Computed values

Ag2ScAlO4 (P2/m) by optB86b-vdW => volume 12.4 Å³/atom
SrCaAu4Sn4 (P4mm) by GGA-PBEsol => volume 24.1 Å³/atom
VNb2Si2C5 (P3m1) by PET-OMat-S (machine-learned potential) => volume 12.3 Å³/atom
SnGe3S4 (R-3m) by SevenNet-0 (machine-learned potential) => volume 21.3 Å³/atom